Calculated properties

We ran r2SCAN meta-GGA on the (010) NbVO5 surface (Cm) (3.7 Å thick film) and found that its ionization potential is 7.15 eV.
We ran r2SCAN meta-GGA on an isolated sheet of molybdenum sulfoselenide (C2/m) (1L) and found that its ionization potential is 5.74 eV.
When the (10-10) R8 germanium surface (d_slab = 9.3 Å, hydrogen termination) is calculated with RPBE, the ionization potential is 4.31 eV.
When an isolated sheet of W2MoTe3Se3 is calculated with DFT (PBEsol) (remark: doubtful), the ionization potential is 5.08 eV.
When a (001) film of Na2CuInP2 (about 7 Å thick, with Li for the outermost Na) is calculated with r2SCAN+D3(BJ), the ionization potential is 3.52 eV.
We ran HSE06@PBE on an isolated sheet of HfSSe (P3m1) (3 ML) and found that its ionization potential is 6.15 eV.
We ran DFT (PBEsol) on the (11-20) surface of Cd2HgSeTe2 (P3m1) (9.0 Å film) and found that its ionization potential is 5.26 eV.
Measurements on MoTe2 (P63/mmc) find an ionisation energy of 4.9 eV ((0001) face, photoemission). When an isolated sheet of 3R-molybdenum(IV) telluride (2 ML) is calculated with r2SCAN meta-GGA (remark: doubtful), the ionization potential is 5.02 eV.
When the (001) La2SO6 surface (C2/c) (15.9 Å thick film) is calculated with DFT (PBEsol), the ionization potential is 4.90 eV.
Measurements on In2O3 (Ia-3) find an ionisation energy of 8.15 eV. We ran DFT (PBE) on the (10-11) surface of corundum-type In2O3 (R-3c) (9.2 Å film) and found that its ionization potential is 6.59 eV.
In experiments on GaTe (C2/m), the ionisation energy is 4.95 eV. When an isolated sheet of ε-gallium monotelluride (P-6m2) (1L) is calculated with DFT (PBE), the ionization potential is 5.33 eV.
When the (100) Al2PAs surface (P-4m2) (13.9 Å thick film) is calculated with DFT (PBE), the ionization potential is 5.44 eV.
We ran DFT-LDA on the (11-20) surface of Pb2SSe (R-3m) (4.2 Å film) and found that its ionization potential is 5.02 eV.
When an isolated sheet of WSSe (Cm) (2 ML) is calculated with DFT (PBE) (remark: doubtful), the ionization potential is 5.06 eV.
We ran PW91 on the (11-20) cadmium germanium nitride surface (P3m1) (9.8 Å thick film) and found that its ionization potential is 4.84 eV.
We ran HSE06 hybrid DFT on an isolated sheet of Si3H (F-terminated in place of the outermost H) and found that its ionization potential is 7.16 eV.
We ran PBE+D3 on the (11-20) Ga3AlAs2Sb2 surface (P3m1) (10.5 Å thick film) and found that its ionization potential is 4.72 eV.
We ran DFT (PBE) on the (11-20) surface of In2PSb (P3m1) (4.4 Å film) and found that its ionization potential is 5.22 eV.
We ran PBEsol+D3(BJ) on an isolated sheet of Bi2SSeTe (R3m) (3 ML) (remark: doubtful) and found that its ionization potential is 4.98 eV.
When the (100) BaZnPF surface (P4/nmm) (6.3 Å thick film) is calculated with DFT (PBE), the ionization potential is 3.71 eV.
We ran RPBE on the (110) PbSnTe2 surface (P4/mmm) (13.0 Å thick film) and found that its ionization potential is 4.16 eV.
We ran revTPSS on the (100) In2GaAs2Sb surface (Imm2) (8.6 Å thick film) and found that its ionization potential is 4.88 eV.
When the (010) CsRbAu2Se2 surface (Amm2) (14.3 Å thick film) is calculated with DFT (PBE), the ionization potential is 4.10 eV.
When the (11-20) alpha-lithium aluminium oxide surface (R-3m) (8.5 Å thick film) is calculated with HSE06@PBE, the ionization potential is 7.20 eV.
We ran PBE+D3 on an isolated sheet of indium(II) telluride (P6_3/mmc) (2 ML) and found that its ionization potential is 5.07 eV.
When the (010) B2NAs surface (C2/m) (6.6 Å thick film) is calculated with PBE+D3(BJ), the ionization potential is 4.82 eV.
When an isolated sheet of Sn3GeSe8 (P-3m1) (2 ML) is calculated with r2SCAN+D3(BJ), the ionization potential is 6.15 eV.
We ran DFT (PBE) on the (11-20) surface of In2SbBi (R3m) (4.8 Å film) and found that its ionization potential is 4.60 eV.
Experiment gives AlN (P63mc) an ionisation energy of 9.5 eV (air-exposed epitaxial film, unchanged after sputter and anneal, synchrotron ARUPS). We ran rVV10 on the (001) B1 aluminium nitride surface (4.0 Å thick film) and found that its ionization potential is 5.04 eV.
We ran optB88-vdW on an isolated sheet of HfPtS4 (P2/m) (3 ML) (remark: doubtful: the cells may differ in a second way, such as a distortion that only some of them made, so their differences needn't come from the stated change) and found that its ionization potential is 6.31 eV.
When the (11-20) CdSiN2 surface (R3m) (7.9 Å thick film) is calculated with DFT (PBE), the ionization potential is 5.12 eV.
When the (0001) face of corundum (aluminum(III) oxide) (10.8 Å thick film) is calculated with DFT (PBEsol), the ionization potential is 6.60 eV.